| compound | space group | system | theory | volume that one added F atom takes up [Å³] | change of the cell's net moment with one F atom added [μB] |
|---|---|---|---|---|---|
| γ-Ca2SiO4 | Pnma | point defect F_{i} | r²SCAN | 8.1 | 0.92 |